Calculated properties

* SiO2-on-silicon system with (111) substrate orientation, O atom (bonded to 2 Si at 1.60 Å with an angle of 134°; 3.0 Å from the defect's centre; 5.2 Å into the amorphous SiO2 from the interface) at interstitial H (charge -1; 6.0 Å into the amorphous SiO2 from the interface) in a stack: HSE06 ΔSCF (remark: atoms' shifts narrowly missed their lab check; one small model of the interface) core-level O 1s binding-energy shift (relative to the mean line inside the amorphous SiO2 without the defect) -0.84 eV
* amorphous InGaZnO4 of low density (4.75 g/cm³), O atom (of a hydroxyl; neighbours In at 2.18 Å (which has 5 O), In at 2.20 Å (6 O); H at 0.970 Å; 0.97 Å from the defect) at interstitial H (charge +1; as a hydroxyl; nearest metals In at 2.6 Å, In at 2.6 Å, Ga at 2.8 Å, Zn at 3.4 Å and In at 3.5 Å): r2SCAN ΔSCF (remark: a learned potential made the glass; without the cell's charged background, about 0.2 eV higher per unit of positive charge) core-level O 1s binding-energy shift (relative to its element's mean in the defect-free film) 1.47 eV
* amorphous indium gallium oxide with an atomic In:Ga ratio of 3:1, O atom (neighbours Ga at 1.86 Å (which has 4 O), In at 2.13 Å (5 O), In at 2.21 Å (5 O); 2.43 Å from the defect) at an O vacancy (charge +2; the missing O was bonded to 3 In and 1 Ga; nearest metals In at 2.2 Å, Ga at 2.3 Å, In at 2.3 Å, In at 2.8 Å and Ga at 3.1 Å): HSE06 ΔSCF on r2SCAN geometries (remark: not checked against measurements; a learned potential made the glass; without the cell's charged background, about 0.2 eV higher per unit of positive charge) core-level O 1s binding-energy shift (relative to its element's mean in the defect-free film) 0.60 eV
* amorphous In-Zn oxide (In:Zn = 1:1), O atom (neighbours Zn at 1.92 Å (which has 4 O), In at 2.15 Å (6 O), In at 2.18 Å (6 O), In at 2.26 Å (6 O)), defect-free, quenched sample 4: LAK ΔSCF on r2SCAN geometries (remark: not checked against measurements; a learned potential made the glass) core-level O 1s binding-energy shift (relative to its element's mean in the defect-free film) -0.36 eV
* amorphous In-Ga-Zn oxide (In:Ga:Zn = 3:1:1), O atom (neighbours Ga at 1.87 Å (which has 4 O), Zn at 1.92 Å (4 O), In at 2.10 Å (5 O), Zn at 2.31 Å (4 O)), defect-free, quenched sample 3: LAK ΔSCF on r2SCAN geometries (remark: not checked against measurements; a learned potential made the glass) core-level O 1s binding-energy shift (relative to its element's mean in the defect-free film) 0.65 eV
* cation-terminated In0.5Ga0.5As(001)/Al2O3 heterostructure, O atom (bonded to 3 Al at 1.73 to 1.82 Å; 4.6 Å from the defect's centre; 4.2 Å into the amorphous Al2O3 from the interface) at an O vacancy (charge 0; 3.3 Å into the amorphous Al2O3 from the interface) in a stack: HSE06 ΔSCF (remark: atoms' shifts narrowly missed their lab check; one small model of the interface; the alloy is an ordered stand-in) core-level O 1s binding-energy shift (relative to the mean line inside the amorphous Al2O3 without the defect) -0.08 eV
* amorphous In-Ga-Zn oxide (In:Ga:Zn = 4:1:1), O atom (of a hydroxyl; neighbours In at 2.22 Å (which has 6 O), In at 2.28 Å (5 O), In at 2.30 Å (5 O); H at 1.007 Å; 1.01 Å from the defect) at interstitial H (charge +1; as a hydroxyl; nearest metals In at 2.7 Å, Ga at 2.7 Å, In at 2.7 Å, In at 2.8 Å and In at 2.9 Å): r2SCAN ΔSCF (remark: a learned potential made the glass; without the cell's charged background, about 0.2 eV higher per unit of positive charge) core-level O 1s binding-energy shift (relative to its element's mean in the defect-free film) 1.84 eV
* β-gallia, fluorine-for-oxygen substitution, charge +1, on the O site with 3 Ga at 1.84 to 1.94 Å, atom: O with 4 Ga at 1.90 to 2.06 Å, 2.7 Å from the defect: HSE06 ΔSCF on r2SCAN geometries (remark: such values missed their lab check) core-level O 1s binding-energy shift (relative to the same site in the perfect crystal) 0.66 eV, core-level O 1s binding-energy shift (relative to the mean over O's sites in the perfect crystal) 0.76 eV
* cassiterite (stannic oxide), vacancy on the oxygen sublattice next to an indium-for-tin substitution, charge +1, atom: O with 2 Sn at 1.99 to 2.12 Å and 1 In at 2.09 Å, 2.1 Å from the defect: PBEsol ΔSCF on r2SCAN geometries (remark: such values missed their lab check) core-level O 1s binding-energy shift (relative to the perfect crystal) 0.50 eV
* HfO2/SiO2/(110) Si heterostructure, O atom (bonded to 2 Si at 1.62 to 1.65 Å with an angle of 139°; 3.3 Å from the defect's centre; 0.6 Å into the amorphous SiO2 from the Si/SiO2 interface at the channel's lower face) at a Si dangling bond (backed by three Si, a centre of the Pb family) (charge 0; spin moment 1 μB; 0.9 Å into the Si from the Si/SiO2 interface at the channel's lower face) in a stack: HSE06 ΔSCF (remark: atoms' shifts narrowly missed their lab check; one small model of the interface; the mean of any spin-split line) core-level O 1s binding-energy shift (relative to the mean line inside the amorphous SiO2 on the channel's upper face without the defect) -0.80 eV
* a-HfO2/a-Al2O3 stack, O atom (bonded to 4 Hf at 2.11 to 2.60 Å; 5.7 Å into the amorphous HfO2 from the interface) in a stack: r2SCAN ΔSCF on HSE06 geometries (remark: atoms' shifts narrowly missed their lab check; one small model of the interface) core-level O 1s binding-energy shift (relative to the mean line inside the amorphous HfO2) 0.06 eV
* (101) face of alpha-cristobalite SiO2 carrying 4.9 hydroxyls per square nanometre as single silanols, O atom (in C6H20HfN3O3Sn; bonded to Sn and Hf; accepting an H bond from O) of the adsorbed product of the step Hf-O-H* + Sn(NMe2)4 → Hf-O-Sn(NMe2)3* + HNMe2 (earlier: HfCl4 binds at O-H and loses Cl as HCl, then H2O replaces the grafted group's Cl with OH, releasing HCl (three times)), θ = 0.61 nm⁻²: r2SCAN ΔSCF on r2SCAN+rVV10 geometries (remark: not checked against measurements; the product may have lower forms) core-level O 1s binding-energy shift (relative to O bonded to 2 H in gaseous H2O) -4.08 eV, initial-state part of the O 1s shift (relative to O bonded to 2 H in gaseous H2O) -0.24 eV, final-state (screening) part of the O 1s shift (relative to O bonded to 2 H in gaseous H2O) -3.84 eV
* HfO2-on-germanium system with (001) substrate orientation, O atom (bonded to 2 Hf at 1.94 to 2.00 Å with an angle of 124°; 1.6 Å into the amorphous HfO2 from the interface) in a stack: r2SCAN ΔSCF on HSE06 geometries (remark: atoms' shifts narrowly missed their lab check; one small model of the interface) core-level O 1s binding-energy shift (relative to the mean line inside the amorphous HfO2) -0.31 eV
* GaAs (gallium(III) arsenide), oxygen-for-arsenic substitution next to a boron-for-gallium substitution, charge -1, atom: O with 1 B at 1.31 Å and 1 Ga at 1.97 Å, part of the defect: PBEsol ΔSCF on r2SCAN geometries (remark: such values missed their lab check; one k-point can split like atoms by about 0.3 eV; less sure, as charge may have moved towards the hole) core-level O 1s binding-energy shift (relative to O on As's site at charge +1) -0.14 eV
* orthorhombic-phase (100) Hf0.5Zr0.5O2 on top of a-SiO2, O atom (bonded to 2 Si at 1.67 to 1.70 Å, 1 Zr at 2.48 Å and 1 Hf at 2.53 Å; 0.3 Å into the amorphous SiO2 from the interface) in a stack: r2SCAN ΔSCF on HSE06 geometries (remark: atoms' shifts narrowly missed their lab check; one small model of the interface; the alloy is an ordered stand-in; includes this model's interface dipole) core-level O 1s binding-energy shift (relative to the mean line inside the orthorhombic Hf0.5Zr0.5O2) 2.57 eV
* tetragonal HfSiO4 (hafnium orthosilicate) [I41/amd, tetragonal], vacancy on the hafnium sublattice, charge -2, atom: O with 1 O at 1.49 Å, 1 Si at 1.71 Å and 1 Hf at 2.35 Å, 2.3 Å from the defect: HSE06 ΔSCF on r2SCAN geometries (remark: such values missed their lab check) core-level O 1s binding-energy shift (relative to the perfect crystal) 2.01 eV
* non-crystalline HfO2 carrying 6.7 OH per nm² of surface, O atom (bonded to C and Si, and to Hf of the surface) of intact adsorbed SiMe3(OEt), θ = 0.84 nm⁻²: HSE06 ΔSCF on r2SCAN+rVV10 geometries (remark: not checked against measurements; one small patch, and a learned potential made the glass) core-level O 1s binding-energy shift (relative to O bonded to C and Si in gaseous SiMe3(OEt)) -0.21 eV
* amorphous In-Ga oxide (In:Ga = 1:1), O atom (neighbours Ga at 1.88 Å (which has 5 O), Ga at 1.89 Å (4 O), In at 2.17 Å (5 O)), defect-free, quenched sample 1: r2SCAN ΔSCF (remark: not checked against measurements; a learned potential made the glass) core-level O 1s binding-energy shift (relative to its element's mean in the defect-free film) -0.01 eV
* Al2SiO5 on (0001)-oriented GaN, O atom (bonded to 3 Al at 1.76 to 1.95 Å; 2.7 Å into the amorphous Al2SiO5 from the interface at the Ga face (0001) of GaN) in a stack: PBEsol ΔSCF on HSE06 geometries (remark: atoms' shifts narrowly missed their lab check; one small model of the interface) core-level O 1s binding-energy shift (relative to the mean line inside the amorphous Al2SiO5) -1.08 eV, initial-state part of the O 1s shift (relative to the mean line inside the amorphous Al2SiO5) -0.81 eV, final-state (screening) part of the O 1s shift (relative to the mean line inside the amorphous Al2SiO5) -0.27 eV
* a-InGaZnO (In:Ga:Zn = 2:1:2), O atom (neighbours Ga at 1.78 Å (which has 4 O), Ga at 1.85 Å (4 O), In at 2.16 Å (6 O); 2.92 Å from the defect) at an O vacancy (charge +2; the missing O was bonded to 1 In and 2 Ga; nearest metals Ga at 2.6 Å, In at 2.7 Å, Ga at 2.8 Å, Zn at 3.3 Å and Ga at 3.3 Å): LAK ΔSCF on r2SCAN geometries (remark: not checked against measurements; a learned potential made the glass; without the cell's charged background, about 0.2 eV higher per unit of positive charge) core-level O 1s binding-energy shift (relative to its element's mean in the defect-free film) 0.42 eV
* clean α-Al2O3(0001), O atom (in C4H10AlO; bonded to C and Al, and to Al of the surface) of reacted AlMe2(OiPr) (split into C4H10AlO (on Al and O) and CH3 (on Al)), θ = 0.73 nm⁻²: PBEsol ΔSCF on r2SCAN+rVV10 geometries (remark: not checked against measurements; other products may be lower) core-level O 1s binding-energy shift (relative to O bonded to C and Al in gaseous AlMe2(OiPr)) 0.73 eV
* surface-hydroxylated anatase TiO2(001) (4.7 OH_t/nm²), O atom (in C9H21O6Ti; bonded to C and O; accepting an H bond from O) of the adsorbed product of the step O-Ti(OiPr)3* + O3 → O-Ti(OiPr)2(OCMe2-OOOH)* (earlier: Ti(OiPr)4 binds at O-H and loses OiPr as iPrOH), θ = 0.78 nm⁻²: HSE06 ΔSCF on r2SCAN+rVV10 geometries (remark: not checked against measurements; the real surface's full reconstruction is left out; the product may have lower forms) core-level O 1s binding-energy shift (relative to O bonded to O in gaseous O3) -3.37 eV
* amorphous gallium zinc oxide with an atomic Ga:Zn ratio of 1:2, O atom (of a hydroxyl; neighbours Ga at 1.88 Å (which has 4 O), Zn at 1.99 Å (4 O); H at 0.989 Å; 0.99 Å from the defect) at interstitial H (charge +1; as a hydroxyl; nearest metals Ga at 2.4 Å, Zn at 2.4 Å, Zn at 2.4 Å, Zn at 2.7 Å and Zn at 2.9 Å): LAK ΔSCF on r2SCAN geometries (remark: a learned potential made the glass; includes a lasting rearrangement of the glass; without the cell's charged background, about 0.2 eV higher per unit of positive charge) core-level O 1s binding-energy shift (relative to its element's mean in the defect-free film) 1.24 eV
* amorphous In-Ga-Zn oxide (In:Ga:Zn = 3:1:2), O atom (neighbours Ga at 1.85 Å (which has 4 O), In at 2.03 Å (5 O), In at 2.08 Å (5 O); 3.81 Å from the defect) at interstitial H (charge -1; as H on metal; nearest metals Zn at 1.7 Å, In at 1.9 Å, Ga at 2.4 Å, Zn at 3.2 Å and In at 3.3 Å): HSE06 ΔSCF on r2SCAN geometries (remark: not checked against measurements; a learned potential made the glass; usually not the lowest form at this charge; without the cell's charged background, about 0.2 eV higher per unit of positive charge) core-level O 1s binding-energy shift (relative to its element's mean in the defect-free film) 0.19 eV